Simulation summary

PBEsol run on intermetallic HfZrMo4 (F-43m, no. 216), under 15 GPa finished: DOS near EF (about ±0.2 eV) = 0.525 states/eV per atom
PBE+D3(BJ) run on SnVS3Se (P3m1, no. 156), -3.6% [1-100] uniaxial strain, lateral dimensions fixed finished: maximum local spin moment = 1.170 μ_B, E_strain = 10.13 meV/atom, applied uniaxial stress (σ > 0 for tension) = -4.533 GPa
PBE run on CdB2CSn (Ima2, no. 46), under 9 GPa finished: atomic volume = 14.5 A^3/atom
PBE run on RuMn3O8 (ruthenium manganese oxide) (Pm, no. 6), +0.8% strain applied along the [100] axis (remark: not the ground state; doubtful) finished: theoretical band-gap energy = 0.00 eV